First-principles data

Task: estimate the vdW-DF-cx result for Au$_2$InBi in P$\bar{6}$m2, #187 (remark: doubtful: it includes the strain energy of another functional's geometry).
Answer: formation energy referenced to the P63/mmc phases of AuBi and AuIn 13.02 meV atom⁻¹